Computed values

Q: What does r²SCAN give for HfZr5O6 [P-62m, hexagonal]?
A: The V/N is 13 Å³/atom.

Q: What does r²SCAN give for AuPdCo6In4 [P3m1]?
A: The D_calc is 10.16 g/cm³, the mean nearest-neighbor separation is 2.611 angstrom, the a-axis length is 4.394 angstrom, the c lattice constant is 10.90 angstrom and the mean distance between the palladium site and the 14 closest atoms is 2.910 angstrom.

Task: estimate the GGA-PBEsol result for ScMnC2 [P4/nmm, tetragonal].
Answer: D_calc 5.118 g/cm³, mean nearest-neighbor separation 1.768 angstrom, a-axis length 3.288 angstrom, c lattice constant 7.438 angstrom and mean distance between the manganese site and the 4 closest atoms 2.056 angstrom

Task: estimate the r2SCAN+D3(BJ) result for C11H7AuIN [P-1].
Answer: longest center-to-vertex distance in the H coordination polyhedron 1.084 angstrom

Task: estimate the PET-OMat-S (machine-learned potential) result for CaZr2Mo [P4/mmm, tetragonal] (remark: without LO-TO splitting).
Answer: top zone-centre optical mode 191 cm-1

Q: What does r²SCAN give for BaSbAsO6 [P-31m, trigonal]?
A: The V/N is 15 Å³/atom.

Q: What does SG4 give for Pt4Au3Sn [I4/mmm, tetragonal]?
A: The electronic DOS in a window of about ±0.2 eV centered on the Fermi energy is 0.393 states/eV per atom.

Task: estimate the r²SCAN result for Ag2AlInS2Te2 [C2].
Answer: heat of formation -0.5 eV atom⁻¹

Task: estimate the SCAN result for FeNi6Ge [P4/mmm, tetragonal] (+1.6% strain along [001], no Poisson relaxation).
Answer: magnetic moment 0.8 μB/atom

Q: What does HSE give for MgWN2 [P63/mmc, hexagonal] (remark: doubtful: two programs disagree under PBEsol)?
A: The average electron effective mass is 0.42 m_e.

Q: What does HSE06+D3(BJ) give for ZrSeTe [P21/m, monoclinic] (under 2 GPa)?
A: The electronic DOS in a window of about ±0.2 eV centered on the Fermi energy is 0.056 states/eV per atom.

Task: estimate the r²SCAN result for Ni8Zr5Ti3 [I4/mmm, tetragonal].
Answer: theoretical energy band gap 0.0 eV

Q: What does GFN1-xTB (tight binding) give for ZrTi5O8 [Cmmm]?
A: The V/N is 10 Å³/atom.

Q: What does LDA+U give for MgLa2CrO6 [R-3, rhombohedral]?
A: The maximum spin magnetic moment on a single atom is 2.259 μB.

Task: estimate the r²SCAN result for Zr4VC3N2 [R-3m, rhombohedral].
Answer: D_calc 6.725 g/cm³, mean nearest-neighbor separation 2.262 angstrom, a-axis length 3.234 angstrom, c lattice constant 39.24 angstrom and mean distance between the vanadium site and the 6 closest atoms 2.188 angstrom

Q: What does GFN1-xTB (tight binding) give for WMo2S2Se4 [Cm, monoclinic] (remark: doubtful: it relaxed to a cell whose proportions differ from the given one's by over 8%)?
A: The V/N is 19 Å³/atom.